Calculated properties

w-Al0.75Sc0.25N with 8.33% As on the anion sublattice, stress-free, one quasi-random Al36Sc12N44As4 cell by PBEsol (remark: the same calculation in HSE06 missed its lab check) -> calculated electronic band gap (counting any defect levels) 1.49 eV
the aqueous cleavage of the Si-Si bond of SiH2F-SiH3 (a cluster model of silicon) by HF, 3 further explicit waters, etchant at 1 mol/L, associative path by ωB97M-V/SMD//B3LYP-D4 (remark: this method missed its lab check; the change with temperature is unreliable) -> overall free-energy barrier ΔG‡ (80 °C, largest climb from the reactants or any earlier minimum) 92.0 kJ mol⁻¹, log₁₀(k_TST/s⁻¹) per bond (80 °C, [etchant] = 1 M) -0.7
β-Si3N4(0001) with 6.0 × 10¹⁴ NH2/cm² and 6.0 × 10¹⁴ NH/cm², etch step (*N)2(*NH)Si(SH) + HF(g) → (*N)2SiF(SH) + *NH2 (HF breaking the Si-N back bond (to *NH)), 1.50 nm² cell by r2SCAN+rVV10 -> ZPE(TS) − ZPE(adsorbed reactant) 0.08 eV, ZPE(TS) − ZPE(separated reactants) 0.13 eV, ZPE correction to E_ads (before reaction) 0.06 eV, zero-point term in the energy of reaction, referenced to the separated reactants 0.12 eV
monoclinic HfO2 in P21/c, Au on Hf's site, charge +2, spin 1/2, about C1 symmetry, nucleus: O with 4 Hf at 2.15 to 2.24 Å, 2.52 Å from the atom with the most spin by HSE06 -> ¹⁷O A-tensor eigenvalue of smallest magnitude -1.05 MHz, intermediate-magnitude principal value of the ¹⁷O hyperfine tensor -1.15 MHz, ¹⁷O HFC principal value Aii (greatest in magnitude) -16.0 MHz, core correction A1c to the ¹⁷O Fermi-contact hyperfine coupling 3.84 MHz